Calculated properties

Crystal; Symmetry; Case; Theory; Remark; Result; measured
HgZr2O4F2; C2/m; -; r2SCANh; -; "computed E_g^dir 4.93 eV; mass per unit volume 7.18 g/cm3; decomposition energy (negative if stable) 31 meV per atom"; -
LiZrRhSn; F-43m; -; DFT-r2SCAN; -; atomic volume 16.7 Å3/atom; -
Tm2Mn2O7; Fd-3m; -; r2SCAN+U; 4f levels left out; computed band gap 1.78 eV; -
SrMg(CO3)2; R-3; -; DFT-r2SCAN; -; B_0 90 GPa; -
ZrMnRh2; Fm-3m; -; PBEsol, harmonic; -; "softest optical mode frequency at q = 0 in GGA-PBEsol (negative if unstable) 164 cm-1; highest zone-centre vibrational frequency in PBEsol neglecting LO–TO splitting 210 cm-1; minimum phonon wavenumber over wave vectors that double the unit cell (DFT-PBEsol, negative when imaginary) 92 cm-1; largest imaginary phonon frequency from PBEsol (shown as negative, 0 if none) 0 cm-1; maximum phonon frequency (PBEsol) 252 cm-1; average phonon frequency (PBEsol) 163 cm-1"; -
xenotime YPO4; I41/amd; -; DFT-r2SCAN; -; ε_∞ (r2SCAN) 3.12; -
BaCO3; Pmmn; -; DFT-PBE; -; "mass per unit volume 4.73 g/cm3; decomposition energy (negative if stable) 78 meV per atom; E_coh per atom 6.03 eV per atom"; BaCO3 (witherite, Pnma): density 4.219 g/cm³
B2 MgAu; -; -; DFT-PBE; -; net magnetic moment μ 0.00 Bohr magnetons per atom; -
TiTaO4; Cmmm; -; DFT-PBE; -; atomic volume 11.4 Å3/atom; -
Ni2Hf3Ta2O13; C2/m; -; DFT-PBE; -; "mass per unit volume 7.63 g/cm3; decomposition energy (negative if stable) 134 meV per atom; E_coh per atom 6.87 eV per atom"; -
scheelite-type NaIO4; -; -; DFT-r2SCAN; -; "mass per unit volume 4.25 g/cm3; decomposition energy (negative if stable) 111 meV per atom; E_coh per atom 2.97 eV per atom"; density 4.174 g/cm³ (scheelite type, single crystal, X-ray density, X-ray diffraction)
Cu3Au-type VPt3; -; double counting: fixed, kelvin: 600; PBEsol+DMFT at 600 K with a fixed double counting; -; relative DMFT spectral weight of the magnetic ions at the poorer gap edge (taken as 0 for no gap or a gap set by a wide band) 0.0 %; -